Simulation summary

r2SCAN+rVV10 predicts that tetragonal PaGeTe (space group I4/mmm) (remark: the magnetic order is undecided) has a magnetic moment of 0.1 μB/atom.

PBEsol predicts that cubic Ba3Bi4O12 (barium bismuth oxide) (space group Im-3m) has a magnetic moment of 0.0 μB/atom.